Sc2TiRuAl2 in I4mm by r²SCAN -> average volume per atom 17.2 Å³ per atom
Lu4S4TeSe in C2/m by HISS -> average volume per atom 27.2 Å³ per atom
Y2GeSi2 in Immm by r²SCAN -> average volume per atom 20.7 Å³ per atom
BaSrAuZn in R3m by GGA-PBEsol -> bulk modulus K 20 GPa
VPt3 in Pm-3m, +1% uniaxial strain along [111] by GGA-PBEsol (remark: without LO-TO splitting) -> ω_max(Γ) 187 cm⁻¹
CoSn2 in I4/mcm, +1.2% uniaxial strain along [100] by r²SCAN (remark: without LO-TO splitting) -> ω_max(Γ) 224 cm⁻¹
Sr2IrZn in Cm by SCAN+rVV10 -> calculated band gap Eg 0.00 eV
Zn2Sb2O7 in C2/m by r²SCAN -> mass density 5.165 g/cm³, average nearest-neighbour interatomic distance 1.923 angstrom, unit-cell parameter a 6.235 angstrom, cell length b 9.524 angstrom, lattice constant c 5.278 angstrom, conventional-cell β 93.90 degrees